PBEsol gives tantalum-site vanadium in hafnium tantalum molybdenum silicide (Hf2TaMoSi2) (Pmc2_1) (1 out of 4) a density of states within about 0.4 eV of the Fermi level of 0.324 states/eV per atom. HSE06 predicts that rubidium thorium tin sulfide (Rb2ThSnS4) (P2/m) has a theoretical widest gap near the Fermi level of 2.041 eV and a theoretical gap between filled and empty levels of 2.041 eV. HISS gives corundum-type gallium oxide (11-20) (slab thickness = 10.0 Å) an electron affinity of 4.6 eV. Experiment gives Ga2O3 (C2/m) an electron affinity of 4 eV (approximate). r2SCAN+D3(BJ)-ATM gives CHf2N (101) (I4_1/amd) (slab thickness = 8.1 Å) a theoretical band gap of 0.0 eV. vdW-DF2 gives a neutral carbon vacancy in C2SeSnTi4 (P-6m2) (32-atom host supercell) a density of states within about 0.4 eV of the Fermi level of 0.570 states/eV per atom. PBEsol predicts that Mg substituting for Zn (site 1 of 4) in IrCoZn6 (Pmm2) (1 in 24) has a density of states within about 0.4 eV of the Fermi level of 0.436 states/eV per atom. r2SCAN predicts that InGa4AsSb4 (R3m) has a density of states within about 0.2 eV of the Fermi level of 0.032 states/eV per atom. LDA gives silver-site platinum (site 1 of 2) in Au-Ag-Sn compound AuAg2Sn (I-4m2) (1 out of 16) a density of states within about 0.4 eV of the Fermi level of 0.236 states/eV per atom. r2SCAN predicts that LiC2HO2 (110) (P-1) (slab thickness = 8.9 Å) has a theoretical smallest direct gap of 3.360 eV. PBEsol gives Fe2GeO5 (001) (Cmcm) (slab thickness = 4.7 Å) a work function of 5.5 eV. PBEsol predicts that a (110) slab of Ca-La-Cu-Ga compound Ca2LaCu4Ga2 (C2/m) (slab thickness = 7.8 Å) has a work function of 3.2 eV. WC+U predicts that the (10-10) surface of KCrS2 (P-3m1) (12.4 Å film) has a net moment of 0.8 μB per atom. BEEF-vdW gives tungsten-site scandium in delta-tungsten carbide (1 out of 18) a density of states within about 0.4 eV of the Fermi level of 0.317 states/eV per atom. MS1 gives Zn substituting for Cd in MgCdHg2Te4 (R3m) (1 in 4) (remark: doubtful: it includes the strain energy of another functional's geometry) a substitution energy of 0.1 eV. PET-OMAD-S (machine-learned potential) gives TlI3 (Pnma) a volume of 38 Å³ per atom. HISS gives Au substituting for Nb (11-fold site) in Nb5Si3 (Fmmm) (1 in 20) a density of states within about 0.4 eV of the Fermi level of 0.292 states/eV per atom. r2SCAN+D3(BJ) predicts that mercury zinc telluride (HgZn3Te4) (Cm) has a volume of 30 Å³ per atom. PBEsol gives a neutral zinc vacancy (site 3 of 3) in magnesium cadmium zinc sulfide (MgCdZn6S8) (P-42m) (32-atom host supercell) a theoretical widest gap near the Fermi level of 2.066 eV and a theoretical gap between filled and empty levels of 0.000 eV. r2SCAN predicts that strontium manganese rhenium silicide (Sr2MnReSi2) (P-4m2) (remark: doubtful: the cell and its end members may not have kept one structure) has an energy of mixing from SrMnSi and SrReSi in the P4/nmm structure of -61.46 meV/atom. r2SCAN predicts that the (11-20) surface of NaLaSe2 (R-3m) (13.0 Å film) has a theoretical band gap of 2.3 eV. GAM predicts that GaPb7S4Te4 (P1) (well-separated dopants) has a theoretical gap between filled and empty levels of 0.000 eV. HSE06 gives a neutral niobium vacancy (site 2 of 2) in Nb-W-Mo compound Nb3W4Mo (P4/mmm) (32-atom host supercell) a density of states within about 0.4 eV of the Fermi level of 0.509 states/eV per atom. HSE06 gives a (111) slab of rubidium zirconium bromide (Rb2ZrBr6) (Fm-3m) (slab thickness = 18.4 Å) a theoretical band gap of 4.0 eV. r2SCAN predicts that silicon-site arsenic in stishovite (silica) (P4_2/mnm) (1 out of 8) (remark: doubtful) has a substitution energy of 7.4 eV. PBEsol gives the (100) surface of GdTe2 (P4/nmm) (11.0 Å film) a largest spin moment on one atom of 6.948 μB. MS0 gives PrCu2P2 (P4/nmm) a net moment of 0.4 μB per atom. PBEsol gives zirconium-site manganese in zirconium titanium tin silicide (Zr3Ti3Sn2Si) (P-62m) (1 out of 9) a density of states within about 0.4 eV of the Fermi level of 0.676 states/eV per atom, a spin polarisation near the Fermi level of 7.59 %, a net spin moment of the cell of 2.054 μB and a largest spin moment on one atom of 3.003 μB. PBEsol gives the Ni-Cu compound Ni3Cu2 (R-3m) a net moment of 0.3 μB per atom. r2SCAN gives tin-site germanium (next to 3 Se and 3 Te) in Pb5Se2Sn2Te5 (Cm) (1 out of 6) a lattice constant a of 7.792 Å, a lattice constant b of 4.499 Å and a mean distance from the doped site to its 6 nearest neighbours of 3.088 Å. PET-OMat-S (machine-learned potential) predicts that a neutral molybdenum vacancy (site 1 of 3) in C2Mo3N2Ti (P3m1) (pure-element reservoirs, 32-atom supercell) has a defect formation energy of 4.4 eV. r2SCAN gives lithium orthovanadate (P2/c) a mean electron mass of 3.38 electron masses. r2SCAN+D4 predicts that a neutral As interstitial in Al2PAs (P3m1) (64-atom cell) (remark: doubtful) has a net spin moment of the cell of 0.111 μB and a largest spin moment on one atom of 0.020 μB.